{"formula": "ZrSi2", "sg": "Cmcm", "case": "Mn substitutional on Si (Mn_{Si}) (next to 2 Si and 6 Zr), 1 of 36 replaced", "xc": "AM05", "D(E) averaged from about 0.4 eV below to about 0.4 eV above E_F [states/eV per atom]": 0.265, "electron spin polarization in an energy window around E_F [%]": 1.81, "net spin magnetic moment per cell [Bohr magnetons]": 3.525, "largest on-site spin moment [Bohr magnetons]": 3.060}
{"formula": "(11-20)-oriented VBaF6 surface", "sg": "R-3m", "case": "film thickness 7.4 Å", "xc": "PBEsol+DMFT", "theoretical E_g [eV]": 0.00}
{"formula": "Sr2CuSi", "sg": "R3m", "case": "neutral Si vacancy, 28-atom cell", "xc": "r2SCAN", "average outward movement of the atoms coordinating the defect site [Å]": 0.295, "displacement d_max of the most displaced host atom [Å]": 0.295}
{"formula": "UCs2Br6", "sg": "Fm-3m", "xc": "rMS-RPBEl", "largest on-site spin moment [Bohr magnetons]": 2.125}
{"formula": "stannite HgCu2SiTe4", "sg": "I-42m", "xc": "PBEsol", "remark": "doubtful: the gap is so narrow that the bands may be crossed or inverted", "theoretical smallest direct gap [eV]": 0.059}
{"formula": "(010)-oriented Pt2Y3Si3 surface", "sg": "Cmcm", "case": "film thickness 10.3 Å", "xc": "HSE06", "D(E) averaged from about 0.2 eV below to about 0.2 eV above E_F [states/eV per atom]": 0.290}
{"formula": "(001)-oriented MgK2GeSe4 surface", "sg": "I-42m", "case": "film thickness 10.0 Å", "xc": "TM", "remark": "doubtful: it includes the strain energy of another functional's geometry", "surface energy per unit area [J/m²]": 0.86}
{"formula": "ordered Sn0.5Ge2Si0.5N4", "sg": "F-43m", "xc": "SevenNet-l3i5 (machine-learned potential)", "K_0 [GPa]": 226}